crystal & symmetry & case & method & result \\
\hline
rhombohedral Hf$_{2}$TaAlC$_{3}$ & R3m & neutral hafnium vacancy defect (site 2 of 2), supercell size: 28 atoms & MS-PBEl & DOS near E$_{F}$ (about ±0.4 eV) 0.404 states/eV per atom \\
hexagonal CoIn$_{8}$ & P-62m & - & PBEsol & compression modulus 55 GPa \\
orthorhombic W$_{3}$VS$_{6}$Se$_{2}$ & Imm2 & neutral selenium on the tungsten site (next to 6 S), supercell size: 24 atoms & rVV10 & DOS near E$_{F}$ (about ±0.4 eV) 0.306 states/eV per atom \\
rhombohedral CsBrF$_{6}$ (cesium hexafluorobromate) & R-3m & (11-20) surface plane, film thickness 5.8 Å & r²SCAN & mean NN distance 2.032 angstrom; film thickness t from the outermost nuclear positions 5.639 angstrom; shortest nearest-neighbor distance 1.857 angstrom \\
orthorhombic CrPt$_{5}$(010) & Cmmm & film thickness 5.8 Å & r²SCAN & mean NN distance 2.687 angstrom; film thickness t from the outermost nuclear positions 3.708 angstrom; shortest nearest-neighbor distance 2.686 angstrom \\
CsK2I3 & I4/mmm & - & HSE06 & single-crystal elastic constant C44 3.13 GPa; polycrystalline Poisson's ratio ν (Hill average) 0.283; polycrystalline longitudinal sound velocity 2.271 km/s; transverse acoustic velocity v$_{T}$ in polycrystalline form 1.249 km/s; θ$_{D}$^el 111.8 K \\
tetragonal Au$_{2}$Ag$_{3}$ & I4/mmm & - & SCAN+rVV10 & DOS near E$_{F}$ (about ±0.4 eV) 0.237 states/eV per atom \\
Hf3MoRu2 & - & (110) film, about 11 Å thick, with Ir for the outermost Ru & r²SCAN & electron work function 4.32 eV \\
rock salt lead polonide(001) & - & film thickness 6.6 Å & PBEsol & electron affinity 3.51 eV \\
Nb11W & Immm & (001) surface, 14.7 Å film & r²SCAN & surface energy γ 2.43 J m-2 \\
orthorhombic ScCuHfS$_{4}$ & Imma & sulfur-site arsenic (next to 1 Cu, 1 Hf and 2 Sc), 1 in every 16 substituted & MS-PBEl & calculated HOMO-LUMO gap 0.000 eV \\
Sb2AsS2 & C2/m & Al substituting for S (3-fold site), 5% Al & rVV10 & DOS near E$_{F}$ (about ±0.4 eV) 0.147 states/eV per atom \\